Crystal  Space group  System  Functional  Remark  Result
reaction MoHCp(CO)* → MoH(Cp)* + CO* on Mo(110)  -  -  harmonic transition-state theory on optB88-vdW//rev-vdW-DF2  the same calculation in rev-vdW-DF2 missed its lab check on barriers; only an estimate, as no saddle converged; further bonds break past the saddle  log10 of the forward rate constant in s⁻¹ (200 °C) 3.9; log10 of the forward rate constant in s⁻¹ (300 °C) 5.6; log10 of the forward rate constant in s⁻¹ (400 °C) 6.7; log10 of the backward rate constant in s⁻¹ (300 °C, per site at unit coverages) 10.4
W (tungsten)  Im-3m, no. 229  exchange of a solute Sn atom with a neighboring W vacancy, hop length 2.74 Å, hop vector (0.5, 0.5, 0.5) in units of the lattice vectors a, b, c  LAK + a wind-force scattering model  the same calculation in r2SCAN missed its lab check; its sign is often wrong in transition metals  electron-wind coefficient K, the wind's effective charge times the resistivity (negative if pushed along the electron flow) (current along the jump) 31 μΩ cm